{"compound": "K2PuSnBr8 (potassium plutonium tin bromide)", "space_group": "P2/m, monoclinic", "method": "r2SCAN+rVV10 shifted to the HSE06 gap", "static index of refraction (electronic only)": 3.85, "direct absorption onset at α = 10 μm⁻¹ [eV]": 3.41}
{"compound": "KRuBr5", "space_group": "P-1", "method": "r2SCAN+rVV10 shifted to the HSE06 gap", "static index of refraction (electronic only)": 2.58, "high-frequency relative permittivity": 6.66, "RI at 589 nm": 3.47, "static electronic birefringence": 0.235, "birefringence value (Δn) at λ = 589 nm": 0.948, "direct absorption onset at α = 1 μm⁻¹ [eV]": 1.27}
{"compound": "KRuV2O8 (potassium ruthenium vanadium oxide)", "space_group": "C2/m, monoclinic", "method": "r2SCAN shifted to the HSE06 gap", "static index of refraction (electronic only)": 2.21, "high-frequency relative permittivity": 4.87, "RI at 589 nm": 2.45, "static electronic birefringence": 0.160, "birefringence value (Δn) at λ = 589 nm": 0.424, "direct absorption onset at α = 1 μm⁻¹ [eV]": 2.27}
{"compound": "CeOI", "space_group": "P4/nmm", "method": "r2SCAN+rVV10 shifted to the HSE06 gap", "static index of refraction (electronic only)": 1.99, "high-frequency relative permittivity": 3.96, "RI at 589 nm": 2.03, "static electronic birefringence": 0.083, "birefringence value (Δn) at λ = 589 nm": 0.090, "Abbe number Vd": 36}
{"compound": "TlPdTc2O8 (thallium palladium technetium oxide)", "space_group": "P-1, triclinic", "method": "r2SCAN shifted to the HSE06 gap", "static index of refraction (electronic only)": 2.66, "high-frequency relative permittivity": 7.20, "RI at 589 nm": 2.62, "static electronic birefringence": 0.898, "birefringence value (Δn) at λ = 589 nm": 0.702, "direct absorption onset at α = 1 μm⁻¹ [eV]": 1.40}
{"compound": "Sr4PaN4 (strontium protactinium nitride)", "space_group": "C2/m, monoclinic", "method": "r2SCAN+rVV10 shifted to the HSE06 gap", "static index of refraction (electronic only)": 2.62, "high-frequency relative permittivity": 6.86, "RI at 589 nm": 3.09, "static electronic birefringence": 0.262, "birefringence value (Δn) at λ = 589 nm": 0.327, "direct absorption onset at α = 1 μm⁻¹ [eV]": 1.44}
{"compound": "ordered FeSe0.5S0.5", "space_group": "P4mm, tetragonal", "method": "r2SCAN+rVV10 shifted to the HSE06 gap", "static index of refraction (electronic only)": 2.87, "high-frequency relative permittivity": 8.34, "RI at 589 nm": 3.44, "static electronic birefringence": 0.848, "birefringence value (Δn) at λ = 589 nm": 1.709, "direct absorption onset at α = 1 μm⁻¹ [eV]": 2.08}
{"compound": "CaCuPtO4 (calcium copper platinum oxide)", "space_group": "C2/c, monoclinic", "method": "r2SCAN shifted to the HSE06 gap", "static index of refraction (electronic only)": 2.25, "high-frequency relative permittivity": 5.06, "RI at 589 nm": 2.34, "static electronic birefringence": 0.158, "birefringence value (Δn) at λ = 589 nm": 0.185, "Abbe number Vd": 16}
{"compound": "Ru2K4H7P4O18", "space_group": "P21/c, monoclinic", "method": "r2SCAN shifted to the HSE06 gap", "static index of refraction (electronic only)": 1.75, "high-frequency relative permittivity": 3.06, "RI at 589 nm": 1.10, "static electronic birefringence": 0.233, "birefringence value (Δn) at λ = 589 nm": 1.691, "direct absorption onset at α = 1 μm⁻¹ [eV]": 1.96}